DFT results

Formula, Symmetry, System, Method, Remark, Result
MoIr, Pmma, -, DFT (r2SCAN), -, volume 14.8 Å³/atom
TaRhCo4, F-43m, "Mo substitutional on Ta, sublattice concentration 1/4", DFT (r2SCAN), doubtful, substitution energy 1.05 eV
AgBiSBr2, Cmcm, "neutral Ag vacancy, 30-atom cell", HSE06+D3(BJ), doubtful, net spin moment of the cell 1 μB
δ-tungsten mononitride, P-6m2, "B substitutional on N, sublattice concentration 1/18", DFT (r2SCAN), -, lattice constant a 2.865 Å; lattice constant c 2.878 Å; mean distance from the doped site to its 6 nearest neighbours 2.197 Å; change in volume per atom 0.442 %
Zr2V3W, R-3m, "Nb substitutional on Zr, Nb doping level: 25%", DFT (r2SCAN), -, density of states within about 0.4 eV of the Fermi level 1.295 states/eV per atom
Ta11TiAl3C9, Cm, pair in the middle configuration, DFT (r2SCAN), doubtful: the reference from which the result counts may be unsound, interaction energy of the pair (negative for attraction) 0.283 eV
Sc2ZrNiAu2Al3, Amm2, "(010) surface, 6.2 Å film", hybrid DFT (HSE06), -, computed band gap 0.00 eV
Ag3SeF2 (010) surface, Immm, slab thickness = 10.3 Å, DFT (PBEsol), -, work function 5.25 eV
TaVW4, P4/mmm, "neutral antisite Ta on the vanadium sublattice, 24-atom cell, chemical potentials of the pure elements", DFT (PBEsol), -, formation energy 0.07 eV
WIr (110) surface, P4/mmm, slab thickness = 5.8 Å, GAM, -, computed band gap 0.00 eV
AuPb3, I-42m, -, MN15-L, -, density of states within about 0.4 eV of the Fermi level 0.470 states/eV per atom
ordered CdSe0.75Te0.25, Amm2, "neutral vacancy on the Se sublattice (site 2 of 2), supercell of 32 atoms", DFT (r2SCAN), -, computed widest gap near the Fermi level 1.272 eV; computed gap between filled and empty levels 1.272 eV
AgIn2AsTe2, I-4m2, -, DFT (PBEsol), doubtful: it relaxed to a cell whose proportions differ from the given one's by over 8%, volume 31.4 Å³/atom
LaZnGa3, -, "(100) film, about 9 Å thick, with In for the outermost Ga", DFT (PBEsol), doubtful, density of states within about 0.2 eV of the Fermi level 0.380 states/eV per atom
Pd3S, Cmcm, "Br substitutional on S, sublattice concentration 1/8", DFT (PBEsol), -, substitution energy 1.79 eV
CdGa5Al5O16, Cm, "neutral vacancy on the O sublattice (site 1 of 12), supercell of 27 atoms", DFT (PBEsol), -, computed widest gap near the Fermi level 1.546 eV; computed gap between filled and empty levels 1.546 eV